Q: What does r2SCAN give for tetragonal V3Pt4 (I4/mmm)?
A: The formation energy from the elements is -0.62 eV/atom.

Task: estimate the r2SCAN result for monoclinic LiV4Zn3 (C2/m).
Answer: formation energy from the elements -0.04 eV/atom

Task: estimate the r²SCANh result for tetragonal BiCu23GaAs7S32 (P-42m).
Answer: formation energy from the elements -0.30 eV/atom

Task: estimate the r2SCAN result for tetragonal Ta2ReAu (P4/mmm).
Answer: formation energy from the elements -0.29 eV/atom

Task: estimate the r2SCAN result for monoclinic Al3O3(BO3) (Pm).
Answer: formation energy from the elements -3.09 eV/atom

Task: estimate the r²SCAN+U result for γ-LiFeO2 (I41/amd).
Answer: formation energy from the elements -1.95 eV/atom
Experimentally, LiFeO2 (cubic, Fm-3m) has a formation enthalpy of -769 kJ/mol (298 K).

Q: What does r²SCAN+rVV10 give for rhombohedral Bi2In7Se12 (R-3m) (spin polarization neglected)?
A: The formation energy from the elements is -0.56 eV/atom.

Task: estimate the r2SCAN result for rhombohedral ordered Sn0.5Ge0.5F3 (R-3) (spin polarization neglected).
Answer: formation energy from the elements -2.45 eV/atom

Task: estimate the r2SCAN result for orthorhombic YPd2Si (Pnma).
Answer: formation energy from the elements -1.00 eV/atom

Task: estimate the r2SCAN result for CuMgBeAlS4 (Pc).
Answer: formation energy from the elements -1.19 eV/atom

Task: estimate the r2SCAN result for LuMg2 (Cmcm).
Answer: formation energy from the elements -0.02 eV/atom

Task: estimate the r2SCAN result for rhombohedral Ca2Zr3O8 (R-3m).
Answer: formation energy from the elements -3.56 eV/atom

Q: What does r²SCAN+rVV10 give for monoclinic ordered Mg0.5Zn0.5BeSe2 (Pc)?
A: The formation energy from the elements is -1.01 eV/atom.

Q: What does r²SCAN0 give for CdPd7BrF15 (R3)?
A: The formation energy from the elements is -1.67 eV/atom.

Q: What does BEEF-vdW give for Ca6Mg23 (Fm-3m)?
A: The formation energy from the elements is -0.07 eV/atom.

Task: estimate the r2SCAN result for Ca2Hg3CdO6 (C2/m).
Answer: formation energy from the elements -1.56 eV/atom

Task: estimate the r²SCAN+rVV10 result for orthorhombic ordered InSe0.25S0.75 (Pmn21).
Answer: formation energy from the elements -0.55 eV/atom

Q: What does PBEsol give for hexagonal Ni2Sn (P63/mmc)?
A: The formation energy from the elements is -0.19 eV/atom.

Task: estimate the r2SCAN result for CsTlLa2Th2Ti2O12 (P4mm).
Answer: formation energy from the elements -3.39 eV/atom

Task: estimate the r²SCAN+rVV10 result for cubic NaMgSb (F-43m).
Answer: formation energy from the elements -0.58 eV/atom

Q: What does r²SCAN+rVV10 give for tetragonal K4IrCuSn9 (P4/nmm)?
A: The formation energy from the elements is -0.17 eV/atom.

Task: estimate the r2SCAN result for trigonal CaMg4ZnN4 (P-31m).
Answer: formation energy from the elements -0.68 eV/atom

Q: What does r2SCAN give for orthorhombic Co9Ge2Si (Immm)?
A: The formation energy from the elements is -0.09 eV/atom.

Task: estimate the HSE06 result for monoclinic Li2Ag8Be5Ge4SiS20 (C2).
Answer: formation energy from the elements -0.67 eV/atom